DFT results

r²SCAN run on CoNiCuAl3 (P3m1) finished: room-temperature resistivity = 8.4 micro-ohm cm
r²SCAN run on Mg2Ga2O5 (R3m) finished: volume per atom = 10.9 Å³/atom
PET-OMat-S (machine-learned potential) run on MoRhPt₂Al₄ (P4mm, no. 99) finished: lowest optical-branch frequency at the BZ center (negative for an imaginary mode) = 66.35 cm⁻¹
GGA-PBEsol run on Zn₂SnTe₂Se₂ (P2, no. 3) finished: calculated electronic band gap = 0.00 eV
BEEF-vdW run on Rb2ZnGeSe4 (I-42m) (remark: without LO-TO splitting) finished: highest phonon wavenumber at q = 0 (without LO–TO splitting) = 262 cm⁻¹
PET-MAD-S 1.6 (machine-learned potential) run on In₄Al₂AsSb₅ (P3m1, no. 156) finished: formation energy = -0.25 eV/atom
WC run on Mg3HfTi2Ir3Ga3 (Imm2) finished: calculated electronic band gap = 1.09 eV
HSE run on AuBiW₂O₈ (I4̄, no. 82) finished: calculated electronic band gap = 3.21 eV